| formula | symmetry | method | resistivity rise at 300 K [% per K] | resistivity at 77 K [μΩ cm] | resistivity of 8nm wire along best of three axes at 300 K [μΩ cm] | current weighted mean free path at 300 K [nm] | Drude lifetime at 300 K [fs] | electronic thermal conductivity by Wiedemann Franz at 300 K [W/(m K)] |
|---|---|---|---|---|---|---|---|---|
| Zn3PdBa4 | Pmm2 | r²SCAN | 0.34 | 30 | 110 | 2.3 | 5.8 | 5.7 |